Simulation summary

Formula  Space group  Functional  Remark  E_mix (ref. YSc3N4 and GaSc3N4, both Cmmm) [meV atom⁻¹]
ordered YGa0.5Sc4.5N6  C2/m  PBEsol  doubtful: it includes the strain energy of another functional's geometry  13.06